Q: What does HISS give for ZrSiO4 (I41/amd)?
A: The computed largest gap near E_F is 7.511 eV and the computed occupied-unoccupied gap is 7.511 eV.
When it is measured, the band gap is 6.5 eV (body-centred tetragonal, approximate).

Task: estimate the r²SCAN+rVV10 result for a lead-on-boron substitution in CuBO2 (I-42d) (on 1 of 10 sublattice sites).
Answer: computed largest gap near E_F 1.905 eV and computed occupied-unoccupied gap 0.000 eV

Task: estimate the HSE06 result for a lead-on-phosphorus substitution (site 5 of 7) in Ag3P11 (Cm) (on 1 of 22 sublattice sites).
Answer: computed largest gap near E_F 1.115 eV and computed occupied-unoccupied gap 0.000 eV

Task: estimate the MGGAC result for ordered Mg0.75Hg0.25Se (Pmn21).
Answer: computed largest gap near E_F 2.885 eV and computed occupied-unoccupied gap 2.885 eV

Task: estimate the SCAN0 result for a neutral Te vacancy (site 2 of 5) in Cd2Zn4SeTe5 (P3m1) (36-atom cell).
Answer: computed largest gap near E_F 2.050 eV and computed occupied-unoccupied gap 2.050 eV

Q: What does r2SCAN give for a neutral B vacancy (site 1 of 2) in Ba2YB2O6Cl (P21/m) (48-atom cell)?
A: The computed largest gap near E_F is 3.552 eV and the computed occupied-unoccupied gap is 0.377 eV.

Q: What does HSEsol give for As substituting for P in P2S3 (Pmn21) (1 in 16)?
A: The computed largest gap near E_F is 3.208 eV and the computed occupied-unoccupied gap is 3.208 eV.

Task: estimate the HLE17 result for Cd substituting for Al in K3AlO3 (C2/m) (1 in 4).
Answer: computed largest gap near E_F 3.176 eV and computed occupied-unoccupied gap 0.516 eV